formula  system  method  remark  result
bare TiN(100)  N atom (bonded to 3 C; one of 2 alike) of intact adsorbed 1,3-dimethylimidazol-2-ylidene, coverage 0.86 per nm²  RPBE ΔSCF on r2SCAN+rVV10 geometries  its lab check passed, but had no case like this; the hole is probably overscreened in this small cell  binding energy Eb of the nitrogen 1s level with respect to the Fermi energy after calibration to one experimental line 401.55 eV; N 1s core-level shift with respect to the substrate line 4.34 eV
silanol-terminated SiO2 (α-cristobalite, (101) face) with 4.9 single ≡Si–OH sites per nm²  N atom (in C9H16HfN2; bonded to 2 C and Hf) of the adsorbed product of the step O-Hf(C5H5)(NMe2)2* + H → O-Hf(C5H5)(NMe2)(NMeCH2)* + H2 (earlier: HfCp(NMe2)3 binds at O-H and loses NMe2 as HNMe2), at a coverage of 0.61/nm²  HSE06 ΔSCF on r2SCAN+rVV10 geometries  its lab check passed, but had no case like this; the product may have lower forms  N 1s binding energy (referenced to the vacuum level of the adsorbate-free surface, calibrated to one measured line) 404.00 eV
bare α-Al2O3(0001)  N atom (bonded to 2 C and Zr, and to Al of the surface; one of 3 alike) of intact adsorbed Zr(NMe2)4, coverage 0.73 per nm²  HSE06 ΔSCF on r2SCAN+rVV10 geometries  its lab check passed, but had no case like this  N 1s binding energy (referenced to the vacuum level of the adsorbate-free surface, calibrated to one measured line) 403.72 eV
AlN(0001) with NH2 (θ = 3/4) and NH3 (θ = 1/4) coadsorbed on separate top-layer Al atoms  surface N atom (bonded to 2 H and Al; accepting 3 H bonds from N, donating an H bond to N; level with the adsorbate-free surface's top heavy atom) beside reacted HF (split into F (on Al) and H (on N)), at a coverage of 1.00/nm²  HSE06 ΔSCF on r2SCAN+rVV10 geometries  its lab check passed, but had no case like this; the slab has an unscreened polarization field; the slab's own field lowers the top's lines by roughly 0.55 eV against the substrate's; other products may be lower  N 1s binding energy (referenced to the vacuum level of the adsorbate-free surface, calibrated to one measured line) 401.19 eV; N 1s core-level shift with respect to the substrate line 0.43 eV
Ru(0001), with a full layer of H in fcc hollows  N atom (in NH2; bonded to 2 H, and to 2 Ru of the surface) of reacted NH (turned into NH2 (with H from the slab, on Ru)), coverage 0.99 per nm²  r2SCAN ΔSCF on r2SCAN+rVV10 geometries  other products may be lower  binding energy Eb of the nitrogen 1s level with respect to the Fermi energy after calibration to one experimental line 398.10 eV
β-Si3N4 (0001) with surface densities of 6.0 nm⁻² for NH2 and 6.0 nm⁻² for NH  surface N atom (bonded to 2 H and Si, and to Hf of the adsorbate; donating an H bond to N; 0.2 Å above the adsorbate-free surface's top heavy atom) beside the adsorbed product of the step N-Hf(NEtMe)3* + N2H4 → N-Hf(NEtMe)2(NHNH2)* + HNEtMe (earlier: Hf(NEtMe)4 binds at N-H and loses NEtMe as HNEtMe), at a coverage of 0.67/nm²  HSE06 ΔSCF on r2SCAN+rVV10 geometries  its lab check passed, but had no case like this; the product may have lower forms  N 1s binding energy (referenced to the vacuum level of the adsorbate-free surface, calibrated to one measured line) 402.26 eV; N 1s core-level shift with respect to the substrate line 1.82 eV
bare RuAl(110)  N atom (bonded to 2 C and Hf, and to Ru of the surface; one of 2 alike) of intact adsorbed HfCp(NMe2)3, coverage 1.00 per nm²  r2SCAN ΔSCF on r2SCAN+rVV10 geometries  its lab check passed, but had no case like this; partly dissociated, with a bond stretched by over 18%; at best metastable, as a reacted form is lower  binding energy Eb of the nitrogen 1s level with respect to the Fermi energy after calibration to one experimental line 398.52 eV
hydroxylated monoclinic HfO2(-111), with 2.3 terminal OH and 2.3 bridging OH per nm²  N atom (bonded to 3 Si, and to Hf of the surface) of intact adsorbed trisilylamine, coverage 0.76 per nm²  PBEsol ΔSCF on r2SCAN+rVV10 geometries  its lab check passed, but had no case like this  N 1s binding energy (referenced to the vacuum level of the adsorbate-free surface, calibrated to one measured line) 402.48 eV
bare Si(100), with buckled dimers (p(2×2))  N atom (bonded to O and Co, and to Si of the surface) of intact adsorbed Co(CO)3(NO), coverage 0.85 per nm²  PBEsol ΔSCF on r2SCAN+rVV10 geometries  its lab check passed, but had no case like this; less sure, as electrons probably drifted into a level that the hole pulls down  N 1s binding energy (referenced to the vacuum level of the adsorbate-free surface, calibrated to one measured line) 403.15 eV
θ-TaN(0001), with a full layer of NH in the places of the next N  surface N atom (bonded to 6 Ta; 2.7 Å below the surface's top heavy atom; one of 12 alike)  RPBE ΔSCF on r2SCAN+rVV10 geometries  its lab check passed, but had no case like this; an idealized termination; the slab is probably too thin, so it may be 0.4 eV off  binding energy Eb of the nitrogen 1s level with respect to the Fermi energy after calibration to one experimental line 397.29 eV; N 1s core-level shift with respect to the substrate line -0.73 eV
bare Mo(110)  N atom (bonded to 2 C and Sn, and to Mo of the surface; one of 2 alike) of intact adsorbed Sn(NMe2)4, coverage 0.89 per nm²  RPBE ΔSCF on r2SCAN+rVV10 geometries  its lab check passed, but had no case like this; at best metastable, as a reacted form is lower  binding energy Eb of the nitrogen 1s level with respect to the Fermi energy after calibration to one experimental line 398.07 eV
amorphous InGaZnO4 with 6.9 OH groups/nm²  N atom (bonded to 2 C and Si, and to Ga of the surface) of intact adsorbed SiH3(NMe2), at a coverage of 0.86/nm²  HSE06 ΔSCF on r2SCAN+rVV10 geometries  its lab check passed, but had no case like this; one small patch, and a learned potential made the glass; the surface is metastable, as it has a lower form; partly dissociated, with a bond stretched by over 18%  N 1s binding energy (referenced to the vacuum level of the adsorbate-free surface, calibrated to one measured line) 403.72 eV